Simulation summary

| compound | symmetry | case | functional | remark | result |
|---|---|---|---|---|---|
| NaLi2YSb2 | P-3m1 | - | vdW-DF-C09 | - | DOS within ~0.2 eV of EF 0.076 states/eV per atom |
| Zr2CO | R-3m | +1% strain applied along the [0001] axis | DFT-LDA | - | DOS within ~0.2 eV of EF 0.302 states/eV per atom; ⟨vF⟩ 6.451 10⁵ m/s; E(ε) − E(0) 0.896 meV per atom; σ (uniaxial, tension positive) 2.488 GPa |
| Rh6TiHf | P4/mmm | - | GGA-PBEsol | - | DOS within ~0.2 eV of EF 0.914 states/eV per atom; GH 131.8 GPa; VRH Young's modulus 336.9 GPa; elastic stiffness c11 454.3 GPa; elastic stiffness c12 108.7 GPa; elastic stiffness c13 195.7 GPa |
| LuZnSn2 | P4/nmm | - | r²SCAN-L | - | DOS within ~0.2 eV of EF 0.400 states/eV per atom |
| In5N2AsSb2 | Cm | - | r2SCAN meta-GGA | - | DOS within ~0.2 eV of EF 0.112 states/eV per atom |
| Mo6NbTa | P4/mmm | - | HISS | - | DOS within ~0.2 eV of EF 0.344 states/eV per atom |
| GaZnY | P6_3mc | - | MS2 | - | DOS within ~0.2 eV of EF 0.188 states/eV per atom |
| AlTi4SiN2 | P-6m2 | - | v2-sregTM | - | DOS within ~0.2 eV of EF 0.451 states/eV per atom |
| Ti4BN3 | Pm-3m | - | r²SCAN+SOC | - | DOS within ~0.2 eV of EF 0.344 states/eV per atom |
| Zr2RuN3 | P-3m1 | - | rev-vdW-DF2 | - | DOS within ~0.2 eV of EF 0.357 states/eV per atom |
| RuLa2C | Immm | - | mBEEF | - | DOS within ~0.2 eV of EF 0.767 states/eV per atom; ⟨vF⟩ 3.969 10⁵ m/s |
| Sn3SSe3Te2 | P3m1 | keeping the Pt3SSe3Te2 lattice | HSE12s+SOC | - | DOS within ~0.2 eV of EF 0.187 states/eV per atom |
| Ni2YGeAs | I4mm | - | GGA-PBEsol | - | DOS within ~0.2 eV of EF 0.455 states/eV per atom; GH 58.13 GPa; VRH Young's modulus 152.2 GPa; elastic stiffness c11 213.7 GPa; elastic stiffness c12 66.20 GPa; elastic stiffness c13 108.5 GPa |
| AlCuCo2 | I4/mmm | - | r2SCAN meta-GGA | - | DOS within ~0.2 eV of EF 0.449 states/eV per atom; ⟨vF⟩ 4.882 10⁵ m/s; spin polarisation of the electronic states near the Fermi level -22.97 %; highest spin moment of any atom 1.545 μB |
| Zr2CN | I4_1/amd | - | GGA-PBEsol | - | DOS within ~0.2 eV of EF 0.239 states/eV per atom |
| Co6WTa | P4/mmm | - | HSE06 hybrid DFT | - | DOS within ~0.2 eV of EF 0.580 states/eV per atom |
| Ga2InNAs2 | Imm2 | +3.38% shear deformation between [100] and [001] | r²SCAN+SOC | - | DOS within ~0.2 eV of EF 0.042 states/eV per atom; E(ε) − E(0) 4.033 meV per atom; tangential stress 1.913 GPa |
| ZrPtIn | P-62m | - | WC | - | DOS within ~0.2 eV of EF 0.310 states/eV per atom |
| Zn2PdBa | R-3m | - | TM | doubtful: the cell isn't fully relaxed | DOS within ~0.2 eV of EF 0.629 states/eV per atom; ⟨vF⟩ 4.753 10⁵ m/s |
| MoW2GeC4 | P3m1 | ε_biax = +1% in the (11-20) plane, all other strains zero | GGA-PBEsol | - | DOS within ~0.2 eV of EF 0.505 states/eV per atom; E(ε) − E(0) 4.122 meV per atom; direction-averaged in-plane stress σip (positive for tension) 5.192 GPa |
| Ir4Cu3 | R3 | - | optB86b-vdW | - | DOS within ~0.2 eV of EF 0.993 states/eV per atom |
| AgNi3N | Pm-3m | ε_biax = +3% in the (001) plane, all other strains zero | r²SCAN+rVV10 | - | DOS within ~0.2 eV of EF 0.738 states/eV per atom; spin polarisation of the electronic states near the Fermi level -58.40 %; highest spin moment of any atom 0.449 μB |
| WRu3Si4 | R3 | - | optB88-vdW | - | DOS within ~0.2 eV of EF 0.623 states/eV per atom |
| Pd5ZrAs | P4/mmm | - | GGA-PBEsol | - | DOS within ~0.2 eV of EF 0.361 states/eV per atom; GH 56.19 GPa; VRH Young's modulus 152.4 GPa; elastic stiffness c11 230.8 GPa; elastic stiffness c12 157.9 GPa; elastic stiffness c13 145.2 GPa |